Computed values

We ran r2SCAN+rVV10 on YSe3 (C2, #5) and found that its Bader partial charge averaged over Y sites is 1.95 e and its Bader partial charge averaged over Se sites is -0.65 e.
We ran r2SCAN+U on SrCaMn2O6 (Cmmm) and found that its Bader partial charge averaged over Sr sites is 1.61 e, its Bader partial charge averaged over Ca sites is 1.63 e, its Bader partial charge averaged over Mn sites is 2.03 e and its Bader partial charge averaged over O sites is -1.22 e.
We ran DFT (r2SCAN) on Ag4BrClF2 (Pmmn, #59) and found that its Bader partial charge averaged over Ag sites is 0.63 e, its Bader partial charge averaged over Br sites is -0.48 e, its Bader partial charge averaged over Cl sites is -0.55 e and its Bader partial charge averaged over F sites is -0.75 e.
When Sr2Pt5Si4 (Fmmm, #69) is calculated with DFT (r2SCAN), the Bader partial charge averaged over Sr sites is 1.45 e, the Bader partial charge averaged over Pt sites is -1.23 e and the Bader partial charge averaged over Si sites is 0.82 e.
We ran DFT (r2SCAN) on Au7As (Fm-3m, #225) and found that its Bader partial charge averaged over Au sites is -0.03 e and its Bader partial charge averaged over As sites is 0.22 e.
When CoTi3V2(PO4)6 (P1, #1) is calculated with r2SCAN+U, the Bader partial charge averaged over Co sites is 1.53 e, the Bader partial charge averaged over Ti sites is 2.47 e, the Bader partial charge averaged over V sites is 1.66 e, the Bader partial charge averaged over P sites is 3.90 e and the Bader partial charge averaged over O sites is -1.49 e.
We ran DFT (r2SCAN) on Zn4Ga7Al (P-3m1, #164) and found that its Bader partial charge averaged over Zn sites is 0.06 e, its Bader partial charge averaged over Ga sites is -0.16 e and its Bader partial charge averaged over Al sites is 0.88 e.
We ran DFT (r2SCAN) on TiCoRuAl (F-43m) and found that its Bader partial charge averaged over Ti sites is 1.45 e, its Bader partial charge averaged over Co sites is -1.15 e, its Bader partial charge averaged over Ru sites is -2.15 e and its Bader partial charge averaged over Al sites is 1.85 e.
We ran DFT (r2SCAN) on Mn2Pd4Cu3 (C2/m) and found that its Bader partial charge averaged over Mn sites is 0.89 e, its Bader partial charge averaged over Pd sites is -0.49 e and its Bader partial charge averaged over Cu sites is 0.06 e.
When AuOF (R-3, #148) is calculated with DFT (r2SCAN), the Bader partial charge averaged over Au sites is 1.35 e, the Bader partial charge averaged over O sites is -0.78 e and the Bader partial charge averaged over F sites is -0.57 e.
We ran DFT (r2SCAN) on Ag9Zn2Al (P4/mmm, #123) and found that its Bader partial charge averaged over Ag sites is -0.18 e, its Bader partial charge averaged over Zn sites is 0.32 e and its Bader partial charge averaged over Al sites is 1.01 e.
We ran r2SCAN+rVV10 on La3SiTe2 (Immm) and found that its Bader partial charge averaged over La sites is 1.55 e, its Bader partial charge averaged over Si sites is -1.93 e and its Bader partial charge averaged over Te sites is -1.36 e.
We ran r2SCAN+rVV10 on K2InCl3 (Pmmn, #59) and found that its Bader partial charge averaged over K sites is 0.85 e, its Bader partial charge averaged over In sites is 0.74 e and its Bader partial charge averaged over Cl sites is -0.81 e.
When CeRh2Si2 (I4/mmm, #139) is calculated with DFT (r2SCAN), the Bader partial charge averaged over Ce sites is 1.56 e, the Bader partial charge averaged over Rh sites is -0.96 e and the Bader partial charge averaged over Si sites is 0.17 e.
When LaRh2Al2 (P4/nmm, #129) is calculated with DFT (r2SCAN), the Bader partial charge averaged over La sites is 1.57 e, the Bader partial charge averaged over Rh sites is -2.37 e and the Bader partial charge averaged over Al sites is 1.58 e.
We ran DFT (r2SCAN) on SrZrN2 (P4/nmm, #129) and found that its Bader partial charge averaged over Sr sites is 1.48 e, its Bader partial charge averaged over Zr sites is 2.23 e and its Bader partial charge averaged over N sites is -1.85 e.
When Cr2MnIrN (Pmm2) is calculated with DFT (r2SCAN), the Bader partial charge averaged over Cr sites is 1.09 e, the Bader partial charge averaged over Mn sites is 0.98 e, the Bader partial charge averaged over Ir sites is -1.52 e and the Bader partial charge averaged over N sites is -1.64 e.
When Cs2PtC2 (P-3m1, #164) is calculated with DFT (r2SCAN), the Bader partial charge averaged over Cs sites is 0.78 e, the Bader partial charge averaged over Pt sites is -0.36 e and the Bader partial charge averaged over C sites is -0.60 e.
When Pd2AuGa (Fmmm, #69) is calculated with DFT (r2SCAN), the Bader partial charge averaged over Pd sites is -0.19 e, the Bader partial charge averaged over Au sites is -0.36 e and the Bader partial charge averaged over Ga sites is 0.74 e.
We ran DFT (r2SCAN) on potassium lithium sulphate (Pna2_1, #33) and found that its Bader partial charge averaged over K sites is 0.90 e, its Bader partial charge averaged over Li sites is 0.91 e, its Bader partial charge averaged over S sites is 4.09 e and its Bader partial charge averaged over O sites is -1.47 e.
We ran DFT (r2SCAN) on TiPd9Al2 (P4/mmm, #123) and found that its Bader partial charge averaged over Ti sites is 1.60 e, its Bader partial charge averaged over Pd sites is -0.55 e and its Bader partial charge averaged over Al sites is 1.69 e.
When Fr2NaCmI6 (Fm-3m, #225) is calculated with r2SCAN+rVV10, the Bader partial charge averaged over Fr sites is 0.86 e, the Bader partial charge averaged over Na sites is 0.86 e, the average Bader charge of Cm is 1.79 e and the Bader partial charge averaged over I sites is -0.73 e.
We ran DFT (r2SCAN) on Y3FeIn2Al3 (P-62m, #189) and found that its Bader partial charge averaged over Y sites is 1.55 e, its Bader partial charge averaged over Fe sites is -1.49 e, its Bader partial charge averaged over In sites is -1.78 e and its Bader partial charge averaged over Al sites is 0.14 e.
We ran DFT (r2SCAN) on Ba4IrGa (C2/c, #15) and found that its Bader partial charge averaged over Ba sites is 0.96 e, its Bader partial charge averaged over Ir sites is -1.80 e and its Bader partial charge averaged over Ga sites is -2.03 e.
We ran r2SCAN+rVV10 on Sr3Pd (Cmcm, #63) and found that its Bader partial charge averaged over Sr sites is 0.80 e and its Bader partial charge averaged over Pd sites is -2.40 e.
When CsLaMgBr6 (P-31c) is calculated with r2SCAN+rVV10, the Bader partial charge averaged over Cs sites is 0.88 e, the Bader partial charge averaged over La sites is 2.03 e, the Bader partial charge averaged over Mg sites is 1.72 e and the Bader partial charge averaged over Br sites is -0.77 e.
When Hf6RhAl2 (P-62m, #189) is calculated with DFT (r2SCAN), the Bader partial charge averaged over Hf sites is 0.84 e, the Bader partial charge averaged over Rh sites is -2.36 e and the Bader partial charge averaged over Al sites is -1.33 e.
When OsOCl4 (P21/c) is calculated with r2SCAN+rVV10, the Bader partial charge averaged over Os sites is 1.93 e, the Bader partial charge averaged over O sites is -0.56 e and the Bader partial charge averaged over Cl sites is -0.34 e.
When Sr2InNbO6 (Fm-3m, #225) is calculated with DFT (r2SCAN), the Bader partial charge averaged over Sr sites is 1.66 e, the Bader partial charge averaged over In sites is 2.00 e, the Bader partial charge averaged over Nb sites is 2.88 e and the Bader partial charge averaged over O sites is -1.36 e.
We ran r2SCAN+U+rVV10 on InV(BF4)F2 (P1, #1) and found that its Bader partial charge averaged over In sites is 0.91 e, its Bader partial charge averaged over V sites is 1.63 e, its Bader partial charge averaged over B sites is 2.52 e and its Bader partial charge averaged over F sites is -0.84 e.
When C14H12CoN2O10 (P-1, #2) is calculated with r2SCAN+rVV10, the Bader partial charge averaged over N sites is -1.31 e, the Bader partial charge averaged over H sites is 0.39 e, the Bader partial charge averaged over Co sites is 1.43 e, the Bader partial charge averaged over C sites is 0.65 e and the Bader partial charge averaged over O sites is -1.25 e.
When Sr2Ir4AlSi3 (P-4m2, #115) is calculated with DFT (r2SCAN), the Bader partial charge averaged over Sr sites is 1.38 e, the Bader partial charge averaged over Ir sites is -1.84 e, the Bader partial charge averaged over Al sites is 1.98 e and the Bader partial charge averaged over Si sites is 0.87 e.